At the r2SCAN+rVV10 level, the reaction [C6H5N]H* + HfCp(NMe2)3 → [C6H5N]Hf(C5H5)(NMe2)2* + HNMe2 (HfCp(NMe2)3 = (cyclopentadienyl)tris(dimethylamido)hafnium) at a full inhibitor layer of aniline (bound by aniline → C6H6N* + ½ H2; 2.7 per nm²) on clean tungsten (110) surface (1.48 nm² surface unit cell) (remark: not checked against measurements) shows a transition-state energy (relative to the separated reactants) of 0.77 eV, an activation barrier (from the adsorbed state) of 1.73 eV, a reaction energy (from the separated reactants to the adsorbed products) of 0.43 eV and a reaction energy (from the separated reactants to the separated products) of -0.18 eV.

At the r2SCAN+rVV10 level, the reaction [C6H6N]* + TiBr4 → Br* + [C6H6N]TiBr3 at a full inhibitor layer of aniline (bound by aniline → C6H6N* + ½ H2; 4.5 per nm²) on clean TiN(100) surface (1.78 nm² surface unit cell) (remark: not checked against measurements) shows a transition-state energy (relative to the separated reactants) of 1.44 eV and an activation barrier (from the adsorbed state) of 1.91 eV.

According to HSE06-D3(BJ)//r2SCAN+rVV10, the reaction MoO2Cl2 → MoO2Cl* + Cl* at a full inhibitor layer of acetylacetone (enol) (bound by Hacac + OH* → C5H7O2* + H2O; 2.8 per nm²) on wurtzite CoO(0001) with 5.7 bridging OH per nm² (a model of cobalt's native oxide) (1.40 nm² cell) (remark: not checked against measurements; a lower path may exist; from a constrained structure, not a true saddle; its electronic state is in doubt; the top may be a constrained point on the way into the layer) has a transition-state energy (relative to the separated reactants) of -0.11 eV and a shift of the transition-state energy by the inhibitor (inhibited less uninhibited surface, each at its best site) of 2.46 eV.

According to ωB97M-V//r2SCAN+rVV10, the reaction O-H* + GaCl3 → O-GaCl2* + HCl at a full inhibitor layer of aniline (bound by aniline + OH* → C6H6N* + H2O; 4.5 per nm²), less one molecule per cell, on a-Al2O3 slab with 7.2 surface OH per nm² (1.11 nm² surface unit cell) (remark: not checked against measurements; one patch of a glass that a learned potential made; the slab has a lower form) has a transition-state energy (relative to the separated reactants) of -0.45 eV, an activation barrier (from the adsorbed state) of 0.83 eV, a shift of the transition-state energy by the inhibitor (inhibited less uninhibited surface, each at its best site) of 0.46 eV, a reaction energy (from the separated reactants to the adsorbed products) of -0.81 eV and a reaction energy (from the separated reactants to the separated products) of -0.45 eV.

At the ωB97M-V//r2SCAN+rVV10 level, the reaction O-H* + GaCl3 → O-GaCl2* + HCl at a full inhibitor layer of (dimethylamino)trimethylsilane (bound by SiMe3(NMe2) + H* → SiC3H9* + C2H7N; 2.8 per nm²) on amorphous SiO2 with 4.1 OH per nm² (1.45 nm² cell) (remark: not checked against measurements; includes a rearrangement of the surface; one patch of a glass that a learned potential made; the slab has a lower form) shows a transition-state energy (relative to the separated reactants) of 0.07 eV, an activation barrier (from the adsorbed state) of 0.75 eV, a shift of the transition-state energy by the inhibitor (inhibited less uninhibited surface, each at its best site) of 0.45 eV, a reaction energy (from the separated reactants to the adsorbed products) of -0.17 eV and a reaction energy (from the separated reactants to the separated products) of -0.27 eV.

At the rev-vdW-DF2//r2SCAN+rVV10 level, the reaction [C8H18O3P]* + MoO2Cl2 → Cl* + [C8H18O3P]MoO2Cl* at a full inhibitor layer of octylphosphonic acid (bound by OctPO3H2 → PC8H18O3* + ½ H2; 5.9 per nm²) on clean molybdenum (110) surface (1.54 nm² surface unit cell) (remark: not checked against measurements; a structure isn't fully relaxed; from a constrained structure, not a true saddle; its electronic state is in doubt) shows a transition-state energy (relative to the separated reactants) of 4.34 eV and an activation barrier (from the adsorbed state) of 4.86 eV.

According to r2SCAN+rVV10, the reaction HfCl4 → HfCl3* + Cl* at a full inhibitor layer of butanoic acid (bound by nPrCOOH → C4H7O2* + ½ H2; 6.1 per nm²), less one molecule per cell, on clean copper (111) surface (1.48 nm² surface unit cell) (remark: not checked against measurements; the inhibitors move aside, over an unknown barrier; the top may be a constrained point on the way into the layer) has a transition-state energy (relative to the separated reactants) of 0.17 eV and a shift of the transition-state energy by the inhibitor (inhibited less uninhibited surface, each at its best site) of 1.28 eV.

At the r2SCAN+rVV10 level, the reaction Hf(NMe2)4 → C8H23HfN4* + H* (by C-H scission; Hf(NMe2)4 = tetrakis(dimethylamido)hafnium) at a full inhibitor layer of butanal (bound by butanal → C4H7O* + ½ H2; 5.4 per nm²) on clean platinum (111) surface (1.67 nm² surface unit cell) (remark: not checked against measurements; an unconfirmed saddle; the inhibitors move aside, over an unknown barrier; the reference layer relaxed to a lower form) shows a transition-state energy (relative to the separated reactants) of 0.92 eV, an activation barrier (from the adsorbed state) of 1.55 eV and a shift of the transition-state energy by the inhibitor (inhibited less uninhibited surface, each at its best site) of 4.45 eV.

At the optB88-vdW//r2SCAN+rVV10 level, the reaction N-H* + Ru(EtCp)2 → N-Ru(EtCp)* + EtCpH (Ru(EtCp)2 = bis(ethylcyclopentadienyl)ruthenium) at a full inhibitor layer of (dimethylamino)trimethylsilane (bound by SiMe3(NMe2) + H* → SiC3H9* + C2H7N; 2.5 per nm²) on amorphous Si2N2O slab bearing NH2 (1.7 nm⁻²), OH (3.4 nm⁻²) and NH (3.4 nm⁻²) (1.18 nm² surface unit cell) (remark: not checked against measurements; a higher saddle may lie on the way; from a constrained structure, not a true saddle; its edge-sharing tetrahedra may be unusually reactive; one patch of a glass that a learned potential made; the slab has a lower form) shows a transition-state energy (relative to the separated reactants) of 2.64 eV, an activation barrier (from the adsorbed state) of 3.52 eV and a shift of the transition-state energy by the inhibitor (inhibited less uninhibited surface, each at its best site) of 1.67 eV.

At the r2SCAN+rVV10 level, the reaction Ti(NMe2)4 → Ti(NMe2)3* + NMe2* (Ti(NMe2)4 = tetrakis(dimethylamido)titanium) on model Ru native oxide: disordered RuO2 overlayer on Ru(0001), 3.8 OH per nm² (1.57 nm² surface unit cell) (remark: this method missed its lab check on barriers; one patch of a glass that a learned potential made; other bonds change too) shows a transition-state energy (relative to the separated reactants) of -2.12 eV.

At the rev-vdW-DF2//r2SCAN+rVV10 level, the reaction [C6H5N]H* + Hf(NMe2)4 → [C6H5N]Hf(NMe2)3* + HNMe2 (Hf(NMe2)4 = tetrakis(dimethylamido)hafnium) at a full inhibitor layer of aniline (bound by aniline → C6H6N* + H*; 1.7 per nm²) on bare amorphous HfO2 (1.19 nm² cell) (remark: not checked against measurements; one patch of a glass that a learned potential made) shows a transition-state energy (relative to the separated reactants) of 0.55 eV, an activation barrier (from the adsorbed state) of 1.97 eV, a reaction energy (from the separated reactants to the adsorbed products) of -0.28 eV and a reaction energy (from the separated reactants to the separated products) of -0.15 eV.

According to r2SCAN+rVV10, the reaction N-H* + Ru(EtCp)2 → N-Ru(EtCp)* + EtCpH (Ru(EtCp)2 = bis(ethylcyclopentadienyl)ruthenium) at a full inhibitor layer of pinacolborane (bound by HBpin + H* → BC6H12O2* + H2; 1.7 per nm²) on amorphous Si3N4 with 4.3 NH2 and 4.3 NH per 100 Å² of surface (1.16 nm² surface unit cell) (remark: not checked against measurements; its edge-sharing tetrahedra may be unusually reactive; one patch of a glass that a learned potential made; the slab has a lower form) has a transition-state energy (relative to the separated reactants) of 1.90 eV, an activation barrier (from the adsorbed state) of 2.64 eV, a shift of the transition-state energy by the inhibitor (inhibited less uninhibited surface, each at its best site) of 0.29 eV, a reaction energy (from the separated reactants to the adsorbed products) of 1.42 eV and a reaction energy (from the separated reactants to the separated products) of 2.61 eV.

At the optB88-vdW//r2SCAN+rVV10 level, the reaction Hf(NMe2)4 → Hf(NMe2)3* + NMe2* (Hf(NMe2)4 = tetrakis(dimethylamido)hafnium) at a full inhibitor layer of butanethiol (bound by BuSH → C4H9S* + ½ H2; 6.5 per nm²) on bare NiAl(110) (0.92 nm² cell) (remark: not checked against measurements; a surface atom is drawn up, over an unknown barrier; an inhibitor lifts off the surface, over an unknown barrier; an unconfirmed saddle; includes a rearrangement of the surface) shows a transition-state energy (relative to the separated reactants) of 0.78 eV and a shift of the transition-state energy by the inhibitor (inhibited less uninhibited surface, each at its best site) of 2.38 eV.

At the ωB97M-V//r2SCAN+rVV10 level, the reaction PH2(tBu) → PH(tBu)* + H* (PH2(tBu) = (tert-butyl)phosphine) on Si0.5Ge0.5(100)-(2×1) slab with one Cl adsorbed on each atom of the surface dimers (1.22 nm² surface unit cell) (remark: r2SCAN+rVV10 missed its lab check on barriers; one random arrangement of the alloy) shows a transition-state energy (relative to the separated reactants) of 1.00 eV.

According to rev-vdW-DF2//r2SCAN+rVV10, the reaction HfCp(NMe2)3 → Hf(C5H5)(NMe2)2* + NMe2* (HfCp(NMe2)3 = (cyclopentadienyl)tris(dimethylamido)hafnium) at a full inhibitor layer of (dimethylamino)dimethyl(octyl)silane (bound by SiMe2(nOct)(NMe2) → SiC12H28N* + ½ H2; 1.9 per nm²), less one molecule per cell, on clean ruthenium (0001) surface (1.57 nm² surface unit cell) (remark: not checked against measurements; the inhibitors move aside, over an unknown barrier; the reference layer relaxed to a lower form) has a transition-state energy (relative to the separated reactants) of 0.74 eV, an activation barrier (from the adsorbed state) of 1.86 eV, a shift of the transition-state energy by the inhibitor (inhibited less uninhibited surface, each at its best site) of 2.51 eV and a reaction energy (from the separated reactants to the adsorbed products) of 0.17 eV.

At the ωB97M-V//r2SCAN+rVV10 level, the reaction O-H* + HfCl4 → O-HfCl3* + HCl on GaN(0001) fully covered by OH and H2O in a 3:1 ratio, one per top Ga site (1.05 nm² surface unit cell) (remark: r2SCAN+rVV10 missed its lab check on barriers; a lower path may exist; other bonds change too; the polar slab has an unscreened field; the slab has a lower form) shows a transition-state energy (relative to the separated reactants) of -1.94 eV and a largest barrier from a minimum on the path itself of 0.39 eV.

According to rev-vdW-DF2//r2SCAN+rVV10, the reaction O-H* + MoO2Cl2 → O-MoO2Cl* + HCl at a full inhibitor layer of butanethiol (bound by BuSH + OH* → C4H9S* + H2O; 3.0 per nm²) on hydroxylated (-111) surface of monoclinic ZrO2, with 4.5 bridging OH groups per nm² (1.33 nm² surface unit cell) (remark: not checked against measurements; from a constrained structure, not a true saddle; the products lie above the transition state) has a transition-state energy (relative to the separated reactants) of -0.76 eV and a shift of the transition-state energy by the inhibitor (inhibited less uninhibited surface, each at its best site) of 0.96 eV.

At the r2SCAN+rVV10 level, the reaction O-H* + Ru(tmm)(CO)3 → O-Ru(CO)3(tmm·H)* (Ru(tmm)(CO)3 = tricarbonyl(trimethylenemethane)ruthenium) on hexagonal La2O3(0001) surface with a hydroxyl density of 10.0 OH/nm² (1.20 nm² surface unit cell) (remark: this method missed its lab check on barriers; the saddle may be that of another motion; the slab has a lower form; the surface has many forms, and lower ones may exist) shows a transition-state energy (relative to the separated reactants) of 0.21 eV.

At the r2SCAN+rVV10 level, the reaction Hf(NMe2)4 → C8H23HfN4* + H* (by C-H scission, on the surface's metal atoms; Hf(NMe2)4 = tetrakis(dimethylamido)hafnium) at a full inhibitor layer of ethanol (bound by EtOH → C2H5O* + ½ H2; 7.8 per nm²) on distorted bare cubic TaN(100) surface (1.54 nm² surface unit cell) (remark: not checked against measurements; from a constrained structure, not a true saddle; its electronic state is in doubt; the ideal slab's distortion is peculiar to this cell) shows a transition-state energy (relative to the separated reactants) of 4.13 eV, an activation barrier (from the adsorbed state) of 4.71 eV and a shift of the transition-state energy by the inhibitor (inhibited less uninhibited surface, each at its best site) of 7.56 eV.

According to rev-vdW-DF2//r2SCAN+rVV10, the reaction O-H* + Hf(NMe2)4 → O-Hf(NMe2)3* + HNMe2 (Hf(NMe2)4 = tetrakis(dimethylamido)hafnium) at a full inhibitor layer of aniline (bound by aniline + OH* → C6H6N* + H2O; 4.9 per nm²), less one molecule per cell, on wurtzite ZnO(0001) surface hydroxylated with 5.6 OH/nm² at bridging sites (1.44 nm² surface unit cell) (remark: not checked against measurements; from a constrained structure, not a true saddle; its electronic state is in doubt; the polar slab has an unscreened field) has a transition-state energy (relative to the separated reactants) of 3.34 eV, an activation barrier (from the adsorbed state) of 3.95 eV and a shift of the transition-state energy by the inhibitor (inhibited less uninhibited surface, each at its best site) of 5.84 eV.

At the optB88-vdW//r2SCAN+rVV10 level, the reaction MoCl5 → MoCl5* (between the inhibitors) at a full inhibitor layer of butanal (bound by butanal → C4H7O* + ½ H2; 6.1 per nm²), less one molecule per cell, on bare Co(0001) (1.47 nm² cell) (remark: not checked against measurements; the inhibitors move aside, over an unknown barrier; the reference layer relaxed to a lower form; the top may be a constrained point on the way into the layer) shows a transition-state energy (relative to the separated reactants) of -0.77 eV.